Computed values

When an O atom (bonded to 2 In and 2 Zn; 3.80 Å from the defect) at interstitial H (charge -1; as a hydroxyl; nearest metals In at 2.6 Å, In at 2.6 Å, In at 2.6 Å, Ga at 2.7 Å and Zn at 2.9 Å) in amorphous In-Ga-Zn oxide (In:Ga:Zn = 5:1:6) is calculated with LAK on r2SCAN geometries (remark: such values missed their lab check; a learned potential made the glass; it may ionize in a larger cell; metals trap two of the electrons, and in HSE06 such forms are almost never as stable as charge +1; includes a lasting rearrangement of the glass), the ¹⁷O quadrupole coupling C_Q (eQV_zz/h) is 5.27 MHz. We ran HSE06 on r2SCAN geometries on an O atom (bonded to 2 Ga and 1 Zn; 2.51 Å from the defect) at an O vacancy holding one H (charge +1; as H on metal; the missing O was bonded to 2 Ga and 1 Zn; nearest metals Ga at 1.6 Å, Zn at 2.3 Å, Ga at 2.8 Å, Ga at 2.8 Å and Ga at 3.2 Å) in amorphous Ga-Zn mixed oxide with a molar Ga-to-Zn ratio of 5:1 (remark: such values missed their lab check; a learned potential made the glass) and found that its ¹⁷O quadrupole coupling C_Q (eQV_zz/h) is 5.76 MHz. We ran LAK on r2SCAN geometries on an O atom (bonded to 3 Ga; 3.74 Å from the defect) at interstitial H (charge +1; as a hydroxyl; nearest metals Ga at 2.3 Å, Ga at 2.6 Å, In at 2.7 Å, Zn at 3.0 Å and Ga at 3.2 Å) in amorphous InGaZnO_x (In/Ga/Zn molar ratio 1/4/1) (remark: such values missed their lab check; a learned potential made the glass) and found that its ¹⁷O quadrupole coupling C_Q (eQV_zz/h) is 5.36 MHz. When an O atom (bonded to 2 In, 1 Ga and 1 Zn; 2.73 Å from the defect) at an O vacancy (charge +2; the missing O was bonded to 1 In and 2 Ga; nearest metals Ga at 2.2 Å, In at 2.2 Å, Ga at 2.8 Å, Zn at 3.0 Å and In at 3.1 Å) in amorphous In-Ga-Zn oxide (In:Ga:Zn = 2:3:1) is calculated with r²SCAN (remark: such values missed their lab check; a learned potential made the glass), the ¹⁷O quadrupole coupling C_Q (eQV_zz/h) is 2.24 MHz and the EFG tensor asymmetry is 0.62. When an O atom (bonded to 3 Ga; to 2 Ga without the defect; 3.54 Å from the defect) at an O vacancy holding one H (charge +1; as H on metal; the missing O was bonded to 3 Ga; nearest metals Ga at 1.9 Å, Ga at 2.1 Å, Ga at 2.4 Å, Ga at 3.4 Å and Ga at 3.6 Å) in amorphous In-Ga mixed oxide with a molar In-to-Ga ratio of 1:5 is calculated with HSE06 on r2SCAN geometries (remark: such values missed their lab check; a learned potential made the glass; includes a lasting rearrangement of the glass; the sign means little, as η is near 1), the ¹⁷O quadrupole coupling C_Q (eQV_zz/h) is -6.17 MHz. We ran r²SCAN on an O atom (bonded to 1 Ga and 3 Zn; 2.98 Å from the defect) at an O vacancy holding one H (charge -1; as H on metal; the missing O was bonded to 1 Ga and 3 Zn; nearest metals Zn at 1.7 Å, Ga at 1.9 Å, Zn at 1.9 Å, Zn at 2.0 Å and Zn at 3.5 Å) in amorphous Ga-Zn mixed oxide with a molar Ga-to-Zn ratio of 1:2 (remark: such values missed their lab check; a learned potential made the glass; it may ionize in a larger cell; metals trap two of the electrons, and in HSE06 such forms are almost never as stable as charge +1) and found that its ¹⁷O quadrupole coupling C_Q (eQV_zz/h) is -3.15 MHz and its EFG tensor asymmetry is 0.62. We ran HSE06 on r2SCAN geometries on an O atom (bonded to 1 In and 3 Zn; 2.77 Å from the defect) at interstitial H (charge +1; as a hydroxyl; nearest metals In at 2.6 Å, In at 2.6 Å, In at 2.7 Å, Zn at 2.8 Å and Zn at 2.9 Å) in amorphous In-Zn mixed oxide with a molar In-to-Zn ratio of 2:1 (remark: such values missed their lab check; a learned potential made the glass) and found that its ¹⁷O quadrupole coupling C_Q (eQV_zz/h) is 2.39 MHz. We ran LAK on r2SCAN geometries on an O atom (bonded to 3 Ga at 1.86 to 1.93 Å) in amorphous Ga-Zn mixed oxide with a molar Ga-to-Zn ratio of 2:1 (melt-quench model no. 6, without defects) (remark: such values missed their lab check; a learned potential made the glass) and found that its ¹⁷O quadrupole coupling C_Q (eQV_zz/h) is 4.88 MHz. When an O atom (bonded to 1 In and 3 Zn; 3.91 Å from the defect) at interstitial H (charge +1; as a hydroxyl; nearest metals Zn at 2.4 Å, Zn at 2.6 Å, Zn at 2.6 Å, Zn at 2.8 Å and Zn at 2.9 Å) in amorphous In-Zn mixed oxide with a molar In-to-Zn ratio of 1:5 is calculated with LAK on r2SCAN geometries (remark: such values missed their lab check; a learned potential made the glass; includes a lasting rearrangement of the glass), the ¹⁷O quadrupole coupling C_Q (eQV_zz/h) is -2.11 MHz. We ran LAK on r2SCAN geometries on an O atom (bonded to 3 In and 1 Zn; 3.29 Å from the defect) at two interstitial H from a split H2 (charge 0; as one H on metal and a hydroxyl; the metals nearest to either H are Zn at 1.6 Å, In at 2.7 Å, In at 2.8 Å, Zn at 2.8 Å and In at 3.1 Å) in amorphous In-Ga-Zn oxide (In:Ga:Zn = 2:1:2) (remark: such values missed their lab check; a learned potential made the glass) and found that its ¹⁷O quadrupole coupling C_Q (eQV_zz/h) is 2.43 MHz. We ran HSE06 on r2SCAN geometries on an O atom (bonded to 2 Ga and 1 Zn; to 1 Ga and 2 Zn without the defect; 2.37 Å from the defect) at an O vacancy (charge +2; the missing O was bonded to 1 Ga and 3 Zn; nearest metals Zn at 1.7 Å, Ga at 2.3 Å, Ga at 2.6 Å, Zn at 2.8 Å and Zn at 2.8 Å) in amorphous InGaZnO_x (In/Ga/Zn molar ratio 1/3/6) (remark: such values missed their lab check; a learned potential made the glass; includes a lasting rearrangement of the glass) and found that its ¹⁷O quadrupole coupling C_Q (eQV_zz/h) is 5.13 MHz. When an O atom (bonded to 4 In; 3.83 Å from the defect) at an O vacancy (charge 0; the missing O was bonded to 3 In and 1 Ga; nearest metals In at 1.7 Å, Ga at 1.8 Å, In at 2.2 Å, In at 2.6 Å and Ga at 3.0 Å) in amorphous In-Ga oxide (In:Ga = 1:1) is calculated with HSE06 on r2SCAN geometries (remark: such values missed their lab check; a learned potential made the glass), the ¹⁷O quadrupole coupling C_Q (eQV_zz/h) is 2.63 MHz. When an O atom (bonded to 2 Ga and 2 Zn; to 1 Ga and 2 Zn without the defect; 2.76 Å from the defect) at interstitial H (charge -1; as a hydroxyl; nearest metals Ga at 2.4 Å, Ga at 2.6 Å, Zn at 2.7 Å, Ga at 2.8 Å and Ga at 2.8 Å) in amorphous Ga-Zn mixed oxide with a molar Ga-to-Zn ratio of 1:1 is calculated with HSE06 on r2SCAN geometries (remark: such values missed their lab check; a learned potential made the glass; metals trap two of the electrons; the sign means little, as η is near 1), the ¹⁷O quadrupole coupling C_Q (eQV_zz/h) is -3.19 MHz. When an O atom (bonded to 3 In at 2.07 to 2.14 Å) in amorphous In-Zn oxide (In:Zn = 5:1) (defect-free, quenched sample 3) is calculated with r2SCAN with semicore states (remark: such values missed their lab check; a learned potential made the glass), the ¹⁷O quadrupole coupling C_Q (eQV_zz/h) is 5.11 MHz. We ran HSE06 on r2SCAN geometries on an O atom (bonded to 2 In and 2 Zn; 3.73 Å from the defect) at an O vacancy holding two H (charge +2; as one H on metal and a hydroxyl; the missing O was bonded to 4 In; nearest metals In at 2.1 Å, In at 2.3 Å, In at 2.5 Å, In at 2.6 Å and Ga at 3.3 Å) in amorphous In-Ga-Zn oxide (In:Ga:Zn = 4:1:1) (remark: such values missed their lab check; a learned potential made the glass) and found that its ¹⁷O quadrupole coupling C_Q (eQV_zz/h) is 3.03 MHz. When an O atom (bonded to 4 In; 3.20 Å from the defect) at an O vacancy with one H 2.8 Å away (charge -1; as H on metal; the missing O was bonded to 4 In; the metals nearest to the vacant site are In at 1.8 Å, In at 2.1 Å, In at 2.1 Å, In at 2.6 Å and In at 3.7 Å) in amorphous In2O3 is calculated with r²SCAN (remark: such values missed their lab check; a learned potential made the glass; it may ionize in a larger cell; metals trap two of the electrons, and in HSE06 such forms are almost never as stable as charge +1), the ¹⁷O quadrupole coupling C_Q (eQV_zz/h) is -2.04 MHz and the EFG tensor asymmetry is 0.73. We ran HSE06 on r2SCAN geometries on an O atom (bonded to 4 In; 3.28 Å from the defect) at interstitial H (charge -1; as H on metal; nearest metals In at 1.8 Å, In at 2.0 Å, Ga at 2.4 Å, Ga at 3.3 Å and Ga at 3.6 Å) in amorphous In-Ga oxide (In:Ga = 2:1) (remark: such values missed their lab check; a learned potential made the glass; usually not the lowest form at this charge) and found that its ¹⁷O quadrupole coupling C_Q (eQV_zz/h) is 3.50 MHz. We ran r²SCAN on an O atom (bonded to 3 In and 1 Zn; 3.17 Å from the defect) at interstitial H (charge -1; as a hydroxyl; nearest metals In at 2.3 Å, Zn at 2.4 Å, In at 2.5 Å, In at 2.7 Å and In at 2.9 Å) in amorphous InGaZnO_x (In/Ga/Zn molar ratio 10/1/1) (remark: such values missed their lab check; a learned potential made the glass; it may ionize in a larger cell; metals trap two of the electrons, and in HSE06 such forms are almost never as stable as charge +1; includes a lasting rearrangement of the glass) and found that its ¹⁷O quadrupole coupling C_Q (eQV_zz/h) is 3.30 MHz and its EFG tensor asymmetry is 0.78. When an O atom (bonded to 1 In, 1 Ga and 2 Zn; 3.38 Å from the defect) at an O vacancy holding one H (charge -1; as H on metal; the missing O was bonded to 2 Ga and 1 Zn; nearest metals Ga at 1.6 Å, Zn at 1.7 Å, Ga at 1.9 Å, Ga at 2.9 Å and Zn at 3.4 Å) in amorphous In-Ga-Zn oxide (In:Ga:Zn = 1:3:2) is calculated with r²SCAN (remark: such values missed their lab check; a learned potential made the glass; it may ionize in a larger cell; metals trap two of the electrons, and in HSE06 such forms are almost never as stable as charge +1; the sign means little, as η is near 1), the ¹⁷O quadrupole coupling C_Q (eQV_zz/h) is -2.84 MHz and the EFG tensor asymmetry is 0.91. We ran r²SCAN on an O atom (bonded to 2 In, 1 Ga and 1 Zn; 3.09 Å from the defect) at an O vacancy with one H 2.7 Å away (charge -1; as H on metal; the missing O was bonded to 2 In and 1 Zn; the metals nearest to the vacant site are Zn at 1.7 Å, In at 1.7 Å, In at 2.3 Å, Zn at 3.2 Å and In at 3.3 Å) in low-density amorphous InGaZnO4 (5.53 g/cm³) (remark: such values missed their lab check; a learned potential made the glass; metals trap two of the electrons, and in HSE06 such forms are almost never as stable as charge +1) and found that its ¹⁷O quadrupole coupling C_Q (eQV_zz/h) is -3.36 MHz and its EFG tensor asymmetry is 0.52. We ran HSE06 on r2SCAN geometries on an O atom (bonded to 1 Ga and 3 Zn; 2.85 Å from the defect) at interstitial H (charge -1; as H on metal; nearest metals Zn at 1.6 Å, Ga at 2.6 Å, Zn at 2.7 Å, Zn at 3.0 Å and Ga at 3.0 Å) in amorphous Ga-Zn mixed oxide with a molar Ga-to-Zn ratio of 1:5 (remark: such values missed their lab check; a learned potential made the glass; usually not the lowest form at this charge; includes a lasting rearrangement of the glass) and found that its ¹⁷O quadrupole coupling C_Q (eQV_zz/h) is 3.01 MHz. We ran LAK on r2SCAN geometries on an O atom (bonded to 2 In and 2 Zn; 2.65 Å from the defect) at an O vacancy (charge 0; the missing O was bonded to 2 In and 2 Zn; nearest metals In at 1.5 Å, In at 2.0 Å, Zn at 2.5 Å, Zn at 2.9 Å and Zn at 3.0 Å) in amorphous In-Zn mixed oxide with a molar In-to-Zn ratio of 1:3 (remark: such values missed their lab check; a learned potential made the glass; includes a lasting rearrangement of the glass) and found that its ¹⁷O quadrupole coupling C_Q (eQV_zz/h) is 2.11 MHz. When an O atom (bonded to 2 In and 2 Zn; 3.22 Å from the defect) at an O vacancy with one H 3.8 Å away (charge -1; as H on metal; the missing O was bonded to 1 Ga and 2 Zn; the metals nearest to the vacant site are In at 1.6 Å, In at 1.8 Å, Zn at 1.9 Å, Zn at 3.5 Å and In at 3.6 Å) in amorphous InGaZnO_x (In/Ga/Zn molar ratio 5/1/3) is calculated with r²SCAN (remark: such values missed their lab check; a learned potential made the glass; it may ionize in a larger cell; metals trap two of the electrons, and in HSE06 such forms are almost never as stable as charge +1), the ¹⁷O quadrupole coupling C_Q (eQV_zz/h) is 3.10 MHz and the EFG tensor asymmetry is 0.54. We ran LAK on r2SCAN geometries on an O atom (bonded to 3 In and 1 Ga; 3.70 Å from the defect) at an O vacancy (charge +2; the missing O was bonded to 2 In and 2 Zn; nearest metals Zn at 2.1 Å, In at 2.2 Å, In at 2.4 Å, Zn at 3.1 Å and In at 3.8 Å) in amorphous InGaZnO_x (In/Ga/Zn molar ratio 3/1/1) (remark: such values missed their lab check; a learned potential made the glass) and found that its ¹⁷O quadrupole coupling C_Q (eQV_zz/h) is 3.39 MHz. When an O atom (bonded to 1 In, 1 Ga and 1 Zn; 2.93 Å from the defect) at an O vacancy holding two H (charge 0; as two H on metals; the missing O was bonded to 2 In and 2 Zn; nearest metals In at 2.2 Å, In at 2.2 Å, Zn at 2.4 Å, Zn at 3.1 Å and Zn at 3.1 Å) in amorphous InGaZnO_x (In/Ga/Zn molar ratio 2/1/3) is calculated with r²SCAN (remark: such values missed their lab check; a learned potential made the glass), the ¹⁷O quadrupole coupling C_Q (eQV_zz/h) is 4.95 MHz and the EFG tensor asymmetry is 0.30. We ran HSE06 on r2SCAN geometries on an O atom (bonded to 1 In and 3 Ga; 3.17 Å from the defect) at an O vacancy holding one H (charge +1; as H on metal; the missing O was bonded to 2 Ga; nearest metals Ga at 1.8 Å, Ga at 2.0 Å, Ga at 2.7 Å, In at 3.3 Å and In at 3.6 Å) in amorphous In-Ga mixed oxide with a molar In-to-Ga ratio of 1:2 (remark: such values missed their lab check; a learned potential made the glass; the sign means little, as η is near 1) and found that its ¹⁷O quadrupole coupling C_Q (eQV_zz/h) is -3.71 MHz. We ran r2SCAN with semicore states on an O atom (bonded to 3 Ga at 1.83 to 1.90 Å) in Ga2O3 in the amorphous phase (melt-quench model no. 6, without defects) (remark: such values missed their lab check; a learned potential made the glass) and found that its ¹⁷O quadrupole coupling C_Q (eQV_zz/h) is 4.97 MHz.